{"formula": "gaseous BH2(NH2)", "xc": "PBE0-D3(BJ)", "central-atom-to-ligand B-H distance [Å]": 1.196, "central-atom-to-ligand B-N distance [Å]": 1.385, "q_IAO of the central B [e]": 0.01, "central-atom B charge from Bader charge analysis [e]": 2.00}
{"formula": "SiHBr(ads) → SiH(ads) + Br(ads) on tetragonal MoSi2(110) (Mo/Si termination)", "xc": "r2SCAN+rVV10//rev-vdW-DF2", "remark": "the same calculation in rev-vdW-DF2 missed its lab check", "activation energy (Ea) relative to the adsorbed reactant state [eV]": 0.36}
{"formula": "2H-molybdenum disulphide", "case": "H_i center", "xc": "r2SCAN+rVV10 with HSE06 band edges", "remark": "a charge may not be stable; not checked against measurements", "(+/0) CTL above the VBM [eV]": 0.99, "(+/0) CTL below the CBM [eV]": 0.49, "(0/-) CTL above the VBM [eV]": 1.16, "(0/-) CTL below the CBM [eV]": 0.32}
{"formula": "rhombohedral yttrium oxyfluoride", "sg": "No. 166", "case": "B_F center", "xc": "HSE", "highest stable charge q [e]": 4}
{"formula": "decomposition of surface-bound MoI2 to surface-bound MoI and I on Mo(110) with 10.7 coadsorbed N atoms per nm²", "case": "1.12 nm² cell", "xc": "harmonic transition-state theory on rev-vdW-DF2", "remark": "this method missed its lab check on clean surfaces' barriers; the layer rearranges into a lower form than its reference; the surface itself rearranges; the layer has a lower arrangement that the search missed; the barrier may be too high, as the path starts above the reactants' lowest state; the layer rearranges into a higher form than its reference, and a lower one may exist", "common logarithm of the rate constant of the back reaction in s⁻¹ per site, at 300 °C and unit coverages": -1.3}
{"formula": "CCHCH2CHCCHCH2CO* + O* → CCHCH2CHCCCH2CO* + OH* on Ir(111)", "xc": "harmonic transition-state theory on r2SCAN+rVV10//rev-vdW-DF2", "remark": "the same calculation in rev-vdW-DF2 missed its lab check on barriers; the barrier may be too low, as DFT didn't follow the whole path", "log10 of the forward reaction rate per site in s⁻¹ at unit coverages and 200 °C": -1.0, "log10 of the forward reaction rate per site in s⁻¹ at unit coverages and 300 °C": 1.6, "log10 of the forward reaction rate per site in s⁻¹ at unit coverages and 400 °C": 3.5, "common logarithm of the rate constant of the back reaction in s⁻¹ per site, at 300 °C and unit coverages": 3.0}
{"formula": "surface reaction N2H4(ads) → 2 NH2(ads) on Rh(111) with CH2CHCH2 preadsorbed at a coverage of 2.0 nm⁻²", "case": "1.01 nm² cell", "xc": "harmonic transition-state theory on RPBE//rev-vdW-DF2", "log10 k_fwd (s⁻¹) at 200 °C": 8.2, "log10 k_fwd (s⁻¹) at 300 °C": 8.9, "log10 k_fwd (s⁻¹) at 400 °C": 9.4, "common logarithm of the rate constant of the back reaction in s⁻¹ per site, at 300 °C and unit coverages": -1.4}
{"formula": "free pair of neutral oxygen and palladium atoms", "case": "lowest electronic state found", "xc": "scalar-relativistic r2SCAN", "energy spacing of the two most stable electronic configurations identified at an interatomic distance of 0.9 Å [eV]": 0.95, "energy spacing of the two most stable electronic configurations identified at an interatomic distance of 1 Å [eV]": 0.92, "energy spacing of the two most stable electronic configurations identified at an interatomic distance of 1.1 Å [eV]": 0.71, "energy spacing of the two most stable electronic configurations identified at an interatomic distance of 1.2 Å [eV]": 0.49, "energy spacing of the two most stable electronic configurations identified at an interatomic distance of 1.3 Å [eV]": 0.31, "energy spacing of the two most stable electronic configurations identified at an interatomic distance of 1.4 Å [eV]": 0.20}